Within r2SCAN+D4, BSe (space group R$\bar{3}$m, No. 166) is found to have a net magnetic moment μ of 0.00 μB/atom.
Within r2SCANh, Ca$_{7}$Sn$_{16}$TaO$_{32}$ (space group P1, No. 1) (remark: the magnetic order is undecided) is found to have a net magnetic moment μ of 0.02 μB/atom.
Within r²SCAN, Zr2GaO (space group P63/mmc) is found to have a net magnetic moment μ of 0.00 μB/atom.
AgBi7Sb24Se48 (space group Cm) was studied in r2SCAN+rVV10, where its net magnetic moment μ equals 0.00 μB/atom.